Calculated properties

gaseous ScPhCl2⁺, doublet, rearranged, cation of: dichloro(phenyl)scandium / ωB97X-D3(BJ) / Hirshfeld charge of the scandium atom: 0.62 e / Hirshfeld atomic charge of each Cl: -0.17 e / integrated spin density on the Sc atom (Hirshfeld partitioning): 0.02 / Hirshfeld ρs per Cl atom: 0.00